First-principles data

* Nb14IrPt (#65): DFT-r2SCAN Nb–Ir nearest-neighbor distance 2.76 angstrom, smallest niobium–niobium separation d_min 2.77 angstrom, Nb–Pt nearest-neighbor distance 2.79 angstrom
* SrAuIn5 (P4/mmm): DFT-r2SCAN Au–In nearest-neighbor distance 2.89 angstrom, smallest indium–indium separation d_min 3.11 angstrom, Sr–In nearest-neighbor distance 3.35 angstrom
* Cs3LaPu2S6 (#12): r2SCAN+rVV10 Pu–S nearest-neighbor distance 2.83 angstrom, La–S nearest-neighbor distance 2.90 angstrom, Cs–S nearest-neighbor distance 3.47 angstrom
* K6HgS4 (#186): r2SCAN+rVV10 Hg–S nearest-neighbor distance 2.60 angstrom, K–S nearest-neighbor distance 3.08 angstrom
* CoCrO4H2 (#164): r2SCAN+U O–H nearest-neighbor distance 1.19 angstrom, Co–O nearest-neighbor distance 1.92 angstrom, Cr–O nearest-neighbor distance 1.97 angstrom
* RbNa2PbF8 (#10): DFT-r2SCAN smallest fluorine–fluorine separation d_min 1.95 angstrom, Pb–F nearest-neighbor distance 2.07 angstrom, Na–F nearest-neighbor distance 2.24 angstrom, Rb–F nearest-neighbor distance 2.79 angstrom
* CsK4CuSb2 (#166): r2SCAN+rVV10 Cu–Sb nearest-neighbor distance 2.47 angstrom, K–Sb nearest-neighbor distance 3.53 angstrom, K–Cu nearest-neighbor distance 3.54 angstrom, Cs–K nearest-neighbor distance 3.73 angstrom
* Cs4InBr7 (#5): r2SCAN+rVV10 In–Br nearest-neighbor distance 2.52 angstrom, Cs–Br nearest-neighbor distance 3.44 angstrom